First-principles data

r²SCAN run on titanium copper phosphide (Ti5CuP2) [#63] finished: formation energy = -0.83 eV per atom
GGA-PBE run on rubidium platinum carbide (Rb2PtC2) [#164] finished: density = 4.77 g/cm³, energy above competing phases = -49 meV/atom, cohesive energy = 4.64 eV/atom
r²SCAN run on intermetallic Ti2VMnOs4 [#139] finished: shear modulus = 150 GPa, Young's modulus = 379 GPa
r²SCAN run on thallium ruthenium oxide (TlRuO3) [#162] finished: largest atomic moment = 1.36 μB, magnetisation = 0.00 T, lead of parallel spins over the best other order = -238 meV per magnetic atom